RPBE gives the (10-11) surface plane of Mo3Te4 (#148) a H adsorption energy (RPBE) of 0.17 eV, a *OH adsorption energy ΔE from RPBE of 0.317 eV and a RPBE adsorption energy of H relative to that of OH of -0.14 eV.

r2SCAN gives TaBe12 (#139) a total magnetic moment per atom of 0.0 μ_B/atom.

r2SCAN predicts that the (001) surface plane of CaCu9Sn4 (#140) has a workfunction of 3.7 eV.

r²SCAN+rVV10 gives CuGa11Se30 (P1) a total magnetic moment per atom of 0.0 μ_B/atom.

r2SCAN gives Mn4Co3 (#139) a total magnetic moment per atom of 0.0 μ_B/atom.

r2SCAN gives thorium titanate (ThTi2O6) (#12) a bulk modulus B0 of 161 GPa.

r²SCAN+rVV10 gives the (100) surface plane of BaTm2Te4 (#62) (remark: 4f levels left out) an IP of 4.5 eV.

r2SCAN predicts that Y4AsSe3 (#139) has a shear modulus of elasticity of 44 GPa and a Young's modulus of elasticity of 113 GPa.

HSE06 predicts that CaCdW2O8 (#82) has a volume per atom of 13 Å³ per atom.

r2SCAN gives Sc2WC2 (#15) a ΔEf of -0.6 eV atom⁻¹.

r2SCAN gives Sc2TiCo5B2 (#127) a ρ of 6.61 g/cm³, a signed distance to the hull of all other phases (positive above) of 28 meV atom⁻¹, a cohesive energy of 5.35 eV atom⁻¹ and a D(EF) of 0.22 per eV per atom.

r2SCAN gives IrVO5 (C2/c) a calculated bandgap of 0.0 eV.

G0W0 from r²SCAN gives Sc2Ge2O7 (Fd-3m) a calculated G₀W₀ gap of 6.44 eV.

r2SCAN gives Hf5VSb2 (#140) a ΔEf of -0.4 eV atom⁻¹.

r2SCAN gives CdPt2Se3 (#164) a volume per atom of 21 Å³ per atom.

r²SCAN+rVV10 gives Sr2As2S5 (#29) a volume per atom of 24 Å³ per atom.